At the transition-state theory on optB88-vdW//r2SCAN+rVV10 level, the reaction C11H19O2* + H* → Hthd at a full inhibitor layer of 2,2,6,6-tetramethyl-3,5-heptanedione (enol) (bound by Hthd + OH* → C11H19O2* + H2O; 1.4 per nm²) on a-SiO₂ with a surface OH coverage of 4.1 per nm² (1.45 nm² surface unit cell) (remark: r2SCAN+rVV10 missed its lab check on layers' densities and losses; one patch of a glass that a learned potential made; the loss may only thin the layer; the reference surface relaxed to a lower form; the slab has a lower form) shows a log10 of the net rate per site in s⁻¹, ignoring competing reactions (150 °C) of -22.9, a log10 of the net rate per site in s⁻¹, ignoring competing reactions (250 °C) of -14.9, a log10 of the net rate per site in s⁻¹, ignoring competing reactions (350 °C) of -9.6 and a log10 of the net rate per site in s⁻¹, ignoring competing reactions (450 °C) of -5.8.